With r²SCAN+D3(BJ)-ATM, we obtain for a neutral silicon self-interstitial (Si(i)) in Zn4CaSi3 [P4/mmm] (32-atom cell, from the pure elements) a formation enthalpy of 2.85 eV. With PET-OMat-S (machine-learned potential), we obtain for a neutral missing sodium atom (v(Na)) in BiTlNaCs [R3m] (32-atom cell, from the pure elements) a formation enthalpy of 0.84 eV. Calculations on neutral interstitial hydrogen (H(i)) in W3Ta13 [Amm2] (32-atom cell, W-rich) with MACE-MPA-0 (machine-learned potential) yield a formation enthalpy of -0.51 eV. With r²SCAN+rVV10, we obtain for a neutral missing palladium atom (v(Pd)) in Ni4PdCo2Fe [P-4m2] (32-atom cell, from the pure elements) (remark: doubtful: it includes the strain energy of another functional's geometry) a formation enthalpy of 2.26 eV. With DFT-LDA, we obtain for a neutral missing silicon atom (v(Si)) in Ge5Si2 [Imma] (28-atom cell, Si-rich) (remark: doubtful: it includes the strain energy of another functional's geometry) a formation enthalpy of 2.22 eV. Calculations on a neutral nickel-on-copper antisite defect (Ni(Cu)) in Al8Cu2Ni3Rh3 [P4/mmm] (32-atom cell, from the pure elements) with r2SCAN meta-GGA yield a formation enthalpy of -0.83 eV. Calculations on a neutral missing platinum atom (v(Pt)) in GaPtMo6 [Pm-3] (32-atom cell, from the pure elements) with WC (remark: doubtful: it includes the strain energy of another functional's geometry) yield a formation enthalpy of 4.27 eV. Calculations on a neutral missing titanium atom (v(Ti)) (site 1 of 2) in Al2InNiIr2Ti3 [Amm2] (27-atom cell, from the pure elements) with DFT (PBEsol) yield a formation enthalpy of 3.34 eV. Calculations on a neutral missing niobium atom (v(Nb)) (next to 5 Cu and 4 Nb) in CuNb3 [P4/nmm] (32-atom cell, Cu-rich) with r²SCAN+rVV10 yield a formation enthalpy of 2.88 eV. Calculations on a neutral V-on-S antisite (site 6 of 6) in Mo3VS6Se2 [P3m1] (36-atom cell, from the pure elements) with MACE-MPA-0 (machine-learned potential) (remark: doubtful: it includes the strain energy of another functional's geometry) yield a formation enthalpy of 3.46 eV. Calculations on a neutral titanium-on-zirconium antisite defect (Ti(Zr)) in ordered Zr0.5Ti0.5Se2 [C2/m] (36-atom cell, from the pure elements) with r2SCAN meta-GGA (remark: doubtful: it includes the strain energy of another functional's geometry) yield a formation enthalpy of 0.73 eV. Calculations on a neutral missing sulfur atom (v(S)) (next to 6 Pb) in PbSnS2 [Pmmm] (24-atom cell, from the pure elements) with DFT (PBEsol) yield a formation enthalpy of 2.04 eV.